RPBE gives the (100) surface plane of Co<sub>4</sub>GeP<sub>3</sub> (space group P2<sub>1</sub>/m, no. 11) a RPBE adsorption energy of CO of -1.36 eV.
r2SCAN meta-GGA predicts that the (001) surface plane of Ac<sub>6</sub>NiI<sub>10</sub> (space group P-1, no. 2) has a r²SCAN adsorption energy E<sub>ads</sub> of molecularly adsorbed H<sub>2</sub> of -0.06 eV.
r2SCAN meta-GGA predicts that the (20-1) surface plane of Sc<sub>7</sub>HfV<sub>7</sub>O<sub>28</sub>(CO<sub>4</sub>) (space group Cm, no. 8) has a surface energy of 0.6 J m-2.
HSE06 hybrid DFT gives Bi<sub>2</sub>CdO<sub>4</sub> (space group C2/m, no. 12) a calculated bandgap energy of 2.7 eV.
r2SCAN+rVV10 gives the (110) surface plane of SnWO<sub>4</sub> (stannous tungstate) (space group Pbcn, no. 60) a surface energy of 0.2 J m-2.
HSE06 hybrid DFT gives ZnCN<sub>2</sub> (zinc cyanamide) (space group I-42d, no. 122) a calculated bandgap energy of 4.3 eV.
r2SCAN+rVV10 predicts that Pr7SBr12 (space group R-3) (remark: 4f moments left out) has a net magnetization of 0.0 μ_B/atom.
r2SCAN meta-GGA gives Th<sub>2</sub>GeTe (space group R-3m, no. 166) a V/N of 30 Å3/atom.